Computed values

Q: What does DFT-r2SCAN give for TaCuZnGa (space group Pmmm)?
A: The permittivity at 633 nm (ε1) is 6.1 and the permittivity at 633 nm (ε2) is 12.

Q: What does DFT-r2SCAN give for Ba2Au2Al6Si3 (space group I4mm)?
A: The permittivity at 633 nm (ε1) is 4.8 and the permittivity at 633 nm (ε2) is 23.

Q: What does DFT-r2SCAN give for orthorhombic MoRuSi (space group Pnma, orthorhombic)?
A: The permittivity at 633 nm (ε1) is 6.1 and the permittivity at 633 nm (ε2) is 37.

Task: estimate the DFT-r2SCAN result for tetragonal YRh2Ga (space group P4/mmm, tetragonal).
Answer: permittivity at 633 nm (ε1) 4.0 and permittivity at 633 nm (ε2) 21

Q: What does DFT-r2SCAN give for monoclinic Ni5Sb2 (space group C2/m, monoclinic)?
A: The permittivity at 633 nm (ε1) is -3.9 and the permittivity at 633 nm (ε2) is 12.

Task: estimate the DFT-r2SCAN result for monoclinic Y6CSe3S2 (space group C2/m, monoclinic).
Answer: permittivity at 633 nm (ε1) -1.5 and permittivity at 633 nm (ε2) 4.0

Task: estimate the DFT-r2SCAN result for hexagonal NiSn (space group P63/mmc, hexagonal).
Answer: permittivity at 633 nm (ε1) 0.26 and permittivity at 633 nm (ε2) 15

Task: estimate the DFT-r2SCAN result for orthorhombic Sc2ZrCu4Ge4 (space group Immm, orthorhombic).
Answer: permittivity at 633 nm (ε1) 10 and permittivity at 633 nm (ε2) 21

Task: estimate the DFT-r2SCAN result for orthorhombic DyRhGe (space group Pnma, orthorhombic).
Answer: permittivity at 633 nm (ε1) 6.2 and permittivity at 633 nm (ε2) 14

Q: What does DFT-r2SCAN give for tetragonal Ti8PtCu3 (space group P4/mmm, tetragonal)?
A: The permittivity at 633 nm (ε1) is -1.4 and the permittivity at 633 nm (ε2) is 31.

Q: What does DFT-r2SCAN give for orthorhombic Y2NiRh2 (space group Immm, orthorhombic)?
A: The permittivity at 633 nm (ε1) is 1.3 and the permittivity at 633 nm (ε2) is 24.

Q: What does DFT-r2SCAN give for tetragonal Sr2NiIr3As4 (space group P-4m2, tetragonal)?
A: The permittivity at 633 nm (ε1) is -3.6 and the permittivity at 633 nm (ε2) is 10.

Q: What does DFT-r2SCAN give for tetragonal MgZr4Zn (space group P4/mmm, tetragonal)?
A: The permittivity at 633 nm (ε1) is -3.0 and the permittivity at 633 nm (ε2) is 24.

Task: estimate the DFT-r2SCAN result for orthorhombic Zr2MoGe6 (space group C222, orthorhombic).
Answer: permittivity at 633 nm (ε1) 13 and permittivity at 633 nm (ε2) 29

Task: estimate the r2SCAN+rVV10 result for tetragonal Ba2AgS2I2 (space group I4/mmm, tetragonal).
Answer: permittivity at 633 nm (ε1) 2.0 and permittivity at 633 nm (ε2) 2.4

Q: What does DFT-r2SCAN give for rhombohedral Sc4NiPt2 (space group R-3m, rhombohedral)?
A: The permittivity at 633 nm (ε1) is -4.4 and the permittivity at 633 nm (ε2) is 11.

Q: What does DFT-r2SCAN give for orthorhombic MgZrAgIn (space group Pmmm, orthorhombic)?
A: The permittivity at 633 nm (ε1) is 2.3 and the permittivity at 633 nm (ε2) is 11.

Q: What does DFT-r2SCAN give for Heusler Ir2MnGa?
A: The permittivity at 633 nm (ε1) is 9.5 and the permittivity at 633 nm (ε2) is 20.

Task: estimate the DFT-r2SCAN result for orthorhombic BiIn2TeO8 (space group Cmmm, orthorhombic).
Answer: permittivity at 633 nm (ε1) 4.3 and permittivity at 633 nm (ε2) 0.80

Q: What does DFT-r2SCAN give for FeIrZn (space group Imm2)?
A: The permittivity at 633 nm (ε1) is 0.49 and the permittivity at 633 nm (ε2) is 23.

Q: What does r2SCAN+rVV10 give for rhombohedral Sc2SbTe (space group R-3m, rhombohedral)?
A: The permittivity at 633 nm (ε1) is 6.8 and the permittivity at 633 nm (ε2) is 8.4.

Q: What does DFT-r2SCAN give for trigonal Mg3ZrCu8 (space group P3m1, trigonal)?
A: The permittivity at 633 nm (ε1) is -14 and the permittivity at 633 nm (ε2) is 18.

Task: estimate the r2SCAN+U result for tetragonal BaGdCo2O5 (space group P4/mmm, tetragonal).
Answer: permittivity at 633 nm (ε1) 3.7 and permittivity at 633 nm (ε2) 1.0

Task: estimate the DFT-r2SCAN result for hexagonal Sc3Ir2CuAl3 (space group P-62m, hexagonal).
Answer: permittivity at 633 nm (ε1) -5.2 and permittivity at 633 nm (ε2) 24

Q: What does DFT-r2SCAN give for orthorhombic Sc6Ge5 (space group Ibam, orthorhombic)?
A: The permittivity at 633 nm (ε1) is 5.1 and the permittivity at 633 nm (ε2) is 22.

Q: What does DFT-r2SCAN give for SrAgAl2 (space group Cmcm)?
A: The permittivity at 633 nm (ε1) is 1.4 and the permittivity at 633 nm (ε2) is 14.

Q: What does DFT-r2SCAN give for tetragonal Y2Ni4IrGe3 (space group P-4m2, tetragonal)?
A: The permittivity at 633 nm (ε1) is -4.4 and the permittivity at 633 nm (ε2) is 19.

Task: estimate the DFT-r2SCAN result for tetragonal Nb2Co2Au (space group P4/mbm, tetragonal).
Answer: permittivity at 633 nm (ε1) 13 and permittivity at 633 nm (ε2) 26

Task: estimate the DFT-r2SCAN result for BaPdCuGe2 (space group I-4m2).
Answer: permittivity at 633 nm (ε1) -4.8 and permittivity at 633 nm (ε2) 15

Q: What does DFT-r2SCAN give for tetragonal SrCoSn3 (space group I4mm, tetragonal)?
A: The permittivity at 633 nm (ε1) is -5.8 and the permittivity at 633 nm (ε2) is 22.

Task: estimate the DFT-r2SCAN result for orthorhombic WNi6Ir (space group Fmmm, orthorhombic).
Answer: permittivity at 633 nm (ε1) -9.0 and permittivity at 633 nm (ε2) 33

Task: estimate the DFT-r2SCAN result for rhombohedral Pd2ZrAl (space group R-3m, rhombohedral).
Answer: permittivity at 633 nm (ε1) 0.91 and permittivity at 633 nm (ε2) 11